Computed values

BeCuS2 (P-4m2, tetragonal); LAK (remark: doubtful: it includes the strain energy of another functional's geometry); mixing energy relative to BeS and CuS in the F-43m structure: 60.05 meV atom⁻¹